Q: What does DFT-r2SCAN give for Hg4Mg2Se5S [Cm, #8]?
A: The hole mass (harmonic mean over directions) is 0.244 m_e, the highest zone-centre vibration of the computed cell is 339.9 cm⁻¹ and the energy of mixing from MgHg2S3 and MgHg2Se3 in the Cmc21 structure is -4.376 meV/atom.

Q: What does DFT (LDA) give for AgSeO3 [P2_1/m, #11] (remark: doubtful)?
A: The hole mass (harmonic mean over directions) is 3.200 m_e.

Task: estimate the DFT-PBEsol result for TaTlSr2O6 [Fm-3m, #225] (remark: doubtful).
Answer: hole mass (harmonic mean over directions) 0.589 m_e

Q: What does DFT-PBEsol give for GaSbO3 [R3m, #160] (remark: doubtful)?
A: The hole mass (harmonic mean over directions) is 1.519 m_e.

Q: What does DFT-PBEsol give for Al2CaSe4 [I422, #97] (remark: doubtful)?
A: The hole mass (harmonic mean over directions) is 0.614 m_e.

Q: What does DFT-r2SCAN give for MgBaS2 [Pmmn, #59]?
A: The hole mass (harmonic mean over directions) is 0.633 m_e.

Task: estimate the DFT-PBEsol result for CsKAsH [P3m1].
Answer: hole mass (harmonic mean over directions) 1.328 m_e, elastic constant C11 24.27 GPa, elastic constant C12 12.79 GPa, elastic constant C13 2.97 GPa and elastic constant C33 11.04 GPa

Q: What does optB88-vdW give for AuK4Br2Cl [P2/m, #10] (remark: doubtful)?
A: The hole mass (harmonic mean over directions) is 1.881 m_e.

Task: estimate the DFT-r2SCAN result for SnCaO2S [P4mm, #99] (remark: doubtful).
Answer: hole mass (harmonic mean over directions) 1.172 m_e

Q: What does DFT-HSE06 give for HgCuLiSiS4 [I-4, #82] (remark: doubtful)?
A: The hole mass (harmonic mean over directions) is 2.389 m_e.

Q: What does DFT-PBEsol give for ZnRb4Sb2 [R-3m, #166] (remark: doubtful)?
A: The hole mass (harmonic mean over directions) is 1.680 m_e.

Q: What does DFT-r2SCAN give for AuRb2Cs3Sb2 [R-3m, #166]?
A: The hole mass (harmonic mean over directions) is 1.037 m_e.